Simulation summary

PBEsol predicts that Zn5SeTe4 (I-4) has an average volume per atom of 26.8 A^3/atom.
LDA predicts that MoNi7 (P-6m2) (-0.5% biaxial strain in the (0001) plane) has an average volume per atom of 10.5 A^3/atom.
HSE06 predicts that RuGa2 (Fddd) has an average volume per atom of 14.0 A^3/atom.
HSE12s gives BaZnSb2 (P4/nmm) ((001) in-plane biaxial strain of +0.8%) an average volume per atom of 30.7 A^3/atom.
MACE-MPA-0 (machine-learned potential) gives LaSc3As4S4 (Pm) an average volume per atom of 22.0 A^3/atom.
r2SCAN+D3(BJ) predicts that C12F8N4O2 (C2/m) has an average volume per atom of 11.6 A^3/atom.
PBEsol predicts that Gd2BiO2 (I4/mmm) ((001) in-plane biaxial strain of +2%) has an average volume per atom of 20.7 A^3/atom.
Stillinger-Weber (force field) predicts that Cd3Zn2Se5 (Imm2) has an average volume per atom of 25.6 A^3/atom.
r2SCAN gives Hf2ZrTiN4 (C2/m) ((100) in-plane biaxial strain of +1.5%) an average volume per atom of 11.4 A^3/atom.
r2SCAN predicts that Al3N2As (Cmc21) (+2.25% biaxial strain in the (001) plane) has an average volume per atom of 13.8 A^3/atom.
MS0 gives Ba2MgSe2F2 (P-4m2) an average volume per atom of 24.7 A^3/atom.
EAM (force field) predicts that Zr2Al3 (Fdd2) (remark: doubtful: it relaxed to a cell whose proportions differ from the given one's by over 8%) has an average volume per atom of 20.0 A^3/atom.
rev-vdW-DF2 gives Ta5S8 (C2/m) (at 1.5 GPa) an average volume per atom of 17.6 A^3/atom.
PET-OMat-S (machine-learned potential) gives MgTi2Pt4Zn (R-3m) an average volume per atom of 15.6 A^3/atom.
TM gives HgTa2O6 (P42/mnm) ((001) in-plane biaxial strain of -3%) an average volume per atom of 12.5 A^3/atom.
PBEsol predicts that SrSc2FeO6 (R-3) has an average volume per atom of 12.3 A^3/atom.